Within r²SCAN, Ti5AlBi3 in P63/mcm is found to have a shear modulus of 60 GPa and a Young's modulus of 151 GPa. In experiments on Cs3BP2 (phase not stated), the density is 3.548 g/cm³ (single crystal, calculated from X-ray cell). Within HSEsol, monoclinic Cs₃BP₂ in #15 is found to have a calculated least direct gap of 2.50 eV, a calculated band gap with spin-orbit coupling of 2.46 eV and a density of 3.67 g/cm³. Within r2SCAN+rVV10, hexagonal RbSnSb in #186 is found to have a bulk modulus of 25 GPa. Within r²SCAN, trigonal ZnB₄N₄ in #157 (no spin) is found to have a formation energy of -1.10 eV per atom.